Computed values

Task: estimate the PBE0-D3(BJ)//ωB97X-D3(BJ) result for gaseous CuEt (name: ethylcopper) (remark: not checked against measurements).
Answer: vertical ionization energy 8.23 eV, adiabatic ionisation energy 7.98 eV, electron affinity (vertical) 0.36 eV, EA (adiabatic) 0.41 eV and vertical electron detachment energy of the anion 0.43 eV

Q: What does r²SCAN give for crystalline SiGe (F-43m) containing 6.25 C_Si impurities per hundred Si sites (1.5×10²¹ cm⁻³) (ordered alloy, periodic array of neutral dopants, at the undoped r2SCAN lattice) (remark: not checked against measurements)?
A: The average relative change in lattice parameter for an unconstrained cell is -1.025 %, the dopant lattice expansion coefficient β = (Δa/a)/N is -6.99 Å^3 and the calculated strain-only band gap change ΔEg on doping is -0.047 eV.

Q: What does r2SCAN + SOC + Boltzmann transport with a constant relaxation time give for Li2AgPb in F-43m (r2SCAN structure) (remark: the same calculation in r2SCAN missed its lab check on Hall coefficients for a constant mean free path)?
A: The ordinary Hall coefficient R0 in the weak-field limit at 295 K (negative for electron-like carriers) is 2.21 ×10⁻¹⁰ m³/C.

Task: estimate the HSE06 on r2SCAN+rVV10 geometries result for Lu-substituted GaN in the layered hexagonal phase, kept flat, with Lu at 8.33% cation-site occupancy (clamped to the wurtzite phase's (0001) plane at +1% biaxial strain, one quasi-random Ga44Lu4N48 cell) (remark: this method missed its lab check).
Answer: calculated energy band gap (counting any defect levels) 2.9 eV

Task: estimate the HSE result for amorphous In2O3 with one O atom replaced by Cl (mean over sites) (remark: a learned potential made the glass; not checked against measurements; the sites that gave a value needn't be typical).
Answer: ΔE_rxn of O vacancy filling (½Cl2 reference, charge 0 → +1, EF = EC, negative when favored) -1.62 eV and ΔE_rxn of O vacancy filling (½Cl2 reference, charge +2 → +1, EF = EC, negative when favored) -0.91 eV

Q: What does PBEsol (partly with r2SCAN force constants) + T-matrix and Boltzmann transport give for the B_N defect in wurtzite AlN (charge +4, B relaxed off the site, like an interstitial beside a vacancy, no free-carrier scattering, 1e20 defects/cm³, averaged over directions) (remark: the same calculation in r2SCAN missed its lab check on dopants that give free carriers; the defect's scattering is probably a little low)?
A: The lattice thermal conductivity at room temperature with defect scattering from force-constant changes only is 98.2 W/(m K).

Task: estimate the r2SCAN+rVV10 result for H2 adsorbed on bare CoSi2(111) slab with a Si-Co-Si top trilayer (1.10 nm² cell).
Answer: shortest H–Si distance between the molecule and the surface (H in the molecule, Si in the surface) 3.50 angstrom and Bader net charge of the adsorbate -0.01 e

Task: estimate the transition-state theory on RPBE with PBEsol's prefactor result for a single Cu adatom at an A step (with a square microfacet), with Ru in every second site of its edge, of Cu(111) (remark: the same calculation in r2SCAN+rVV10 missed its lab check on barriers; the added element's arrangement is assumed; only a scale, as the barrier is under 3 kT).
Answer: hop frequency per pathway on the terrace at 100 °C 1.3e+11 s⁻¹, hop frequency per pathway on the terrace at 250 °C 2.8e+11 s⁻¹ and hop frequency per pathway on the terrace at 400 °C 4.3e+11 s⁻¹

Task: estimate the r2SCAN ΔSCF on r2SCAN+rVV10 geometries result for a surface N atom (bonded to 2 H and Si, and to Mg of the adsorbate; level with the adsorbate-free surface's top heavy atom; one of 2 alike) beside intact adsorbed MgCp2 on Si(100)-(2×1) with every dimer capped by one NH2 and one H, the NH2 groups aligned on one side of the row (coverage 0.85 per nm²) (remark: its lab check passed, but had no case like this; partly dissociated, with a bond stretched by over 18%).
Answer: N 1s binding energy (referenced to the vacuum level of the adsorbate-free surface, calibrated to one measured line) 402.67 eV

Task: estimate the RPBE//rev-vdW-DF2 result for the H-transfer step from adsorbed CH3CH(CH3)O to the Ru(0001) surface, CH3CH(CH3)O* → CH3C(CH3)O* + H*.
Answer: forward barrier Ea,fwd, referenced to the adsorbed reactant 0.96 eV

Task: estimate the DD-RSH-CAM result for interstitial Si in alpha-quartz GeO2 in P3121 (remark: a lower state may be missing; the host's gap may be too wide; the guest may have taken a host atom's site; this method missed its lab check).
Answer: (4+/2+) CTL above the VBM 3.45 eV and (4+/2+) CTL below the CBM 5.21 eV

Q: What does rev-vdW-DF2//r2SCAN+rVV10 give for the reaction Hf* + 4 F* + 3 HCl(g) → Hf vacancy + HfFCl3(g) + 3 HF(g) at a top Hf atom (originally bonded to 6 F) on amorphous HfOF2 (a-HfOF2) (1.39 nm² cell) (remark: r2SCAN+rVV10 missed its lab check on which materials etch; one site of one small amorphous model)?
A: The ΔE_rxn per atom removed (overall reaction) is 2.88 eV.

Task: estimate the HSE06 on r2SCAN geometries result for a Ga atom (bonded to 5 O; 3.56 Å from the defect) at interstitial H (charge -1; as H on metal; nearest metals Zn at 1.6 Å, Zn at 2.0 Å, Ga at 2.5 Å, In at 3.2 Å and In at 3.2 Å) in non-crystalline In–Ga–Zn oxide with [In]:[Ga]:[Zn] = 4:2:3 (remark: such values missed their lab check; a learned potential made the glass; usually not the lowest form at this charge; the sign means little, as η is near 1).
Answer: C_Q(⁷¹Ga) -6.2 MHz

Q: What does BEEF-vdW on rev-vdW-DF2 geometries give for an ordered monolayer of the thiol C12H26S (R-SH → RS* + H*, R = dodecyl, H* on a surface anion) on bare Cu2O(111) surface (remark: not checked against measurements; a non-stoichiometric surface may be more stable; a small difference, which magnifies errors; at one density or more, the molecules pull a cation off the surface, and may etch it; at one density or more, includes a rearrangement of the surface)?
A: The ΔE per added molecule (3.23 → 4.84 molecules/nm², ΔE < 0 favorable) is -1.8 eV.

Task: estimate the transition-state theory on PBE0-D3(BJ) result for the gas-phase reaction Ti(OiPr)4 + NH3 → Ti(NH2)(OiPr)3 + iPrOH (remark: not checked against measurements; the saddle lies below the separated products; the barrier from the reactants' complex may be much higher).
Answer: decadic logarithm of the rate per molecule (s⁻¹) at T = 200 °C with 100 Pa of the co-reactant -3.9, decadic logarithm of the rate per molecule (s⁻¹) at T = 300 °C with 100 Pa of the co-reactant -2.8 and decadic logarithm of the rate per molecule (s⁻¹) at T = 400 °C with 100 Pa of the co-reactant -2.0

Q: What does r²SCAN give for SrPdCd2 in #63 (r2SCAN structure, axes a < c < b)?
A: The specific Sharvin conductance, (111) plane is 0.510 ×10¹⁵ S/m².

Q: What does r²SCAN give for a Zn atom (bonded to 4 O; 3.85 Å from the defect) at interstitial H (charge -1; as H on metal; nearest metals Ga at 1.6 Å, Ga at 2.0 Å, In at 2.6 Å, Zn at 3.5 Å and Zn at 3.5 Å) in melt-quenched amorphous InGaZnO4 (quench rate 270 K/ps) (remark: not checked against measurements; a learned potential made the glass; usually not the lowest form at this charge; without the cell's charged background, about 0.2 eV higher per unit of positive charge; with the core hole its sign may differ)?
A: The initial-state Zn 1s core-level binding energy shift relative to the Zn average in the defect-free film is -0.34 eV and the defect-induced initial-state shift in the Zn 1s binding energy of the same atom is -0.08 eV.

Q: What does r2SCAN-D4//ωB97X-D3(BJ) give for the gas-phase dissociative ionization e⁻ + PtCl(CO) → PtCl + CO⁺ + 2 e⁻ (remark: not checked against measurements)?
A: The thermochemical threshold Eth(0 K) is 16.94 eV.

Q: What does PBE0-D3(BJ)/SMD//B3LYP-D4 give for the aqueous cleavage of the Si-O bond of SiF2-O in the ring SiF2O(SiH2O)2 (a cluster model of strained SiO2) by OH⁻ (3 further explicit waters, etchant at 1 mol/L, associative path) (remark: this method missed its lab check)?
A: The largest free energy barrier at 25 °C measured from the reactants or any preceding minimum is 34.5 kJ mol⁻¹ and the log10 of the pseudo-first-order Eyring rate constant per bond in s⁻¹ at 25 °C and 1 mol/L etchant is 6.8.

Q: What does r²SCAN give for the bound N–vacancy pair, with the vacancy on the Ir site, in IrAl in #221 (N next to 4 Al and 1 Ir) (remark: the real crystal is probably full of vacancies, unlike this ideal one; rough, from a coarse k-mesh)?
A: The defect relaxation volume is -1.9 Å^3.

Q: What does r2SCAN+rVV10 give for lone copper adatom on suspended monolayer graphene with a subnanometre pore of one missing C6 ring, its 6 rim atoms replaced by oxygen (where it lands, in a periodic sheet of 66 atoms)?
A: The adatom-side work function is 3.99 eV.

Task: estimate the PBEsol on r2SCAN+rVV10 geometries result for Hf-doped anatase TiO2 (2 Hf replacing Ti per 8 f.u.) (one quasi-random cell, stress-free, space group C2/m, the ideal anatase cell's axes a ≤ b) (remark: this method missed its lab check; functionals give different space groups).
Answer: a-axis high-frequency permittivity ε∞ 6.17, electronic dielectric constant ε∞ along b 6.05 and electronic (ion-clamped) permittivity along c 5.57

Task: estimate the HISS + transition-state theory with a kT/h prefactor result for a Si dangling bond with threefold C back-bonding near the nitrided SiO2/4H-SiC interfaces on the polar c-plane faces (0.7 Å into the 4H-SiC from interface 1, the Si face, (0001), of 4H-SiC against nitrided SiO2, total charge 0, reaction: Si-H + H2O → Si-OH + H2) (remark: one path at one site in one model; not checked against measurements).
Answer: log10(kf/s⁻¹) with zero-point energy correction at 125 °C -5.1, log10(kf/s⁻¹) with zero-point energy correction at 400 °C 2.5, log10 of the reverse-reaction rate per second with zero-point vibrational energy correction, 125 °C -23.4 and log10 of the reverse-reaction rate per second with zero-point vibrational energy correction, 400 °C -8.3

Q: What does HSE06-D3//r2SCAN+rVV10 give for acetylacetone (enol) adsorbed on aminated monoclinic HfO2(001), with 3.8 bridging NH2 and 3.8 bridging OH per nm² (coverage 0.95 per nm², intact) (remark: not checked against measurements; the surface is metastable, as it has a lower form; at best metastable, as a reacted form is lower in r2SCAN+rVV10)?
A: The electronic adsorption energy ΔE_ads, exothermic negative is -0.79 eV.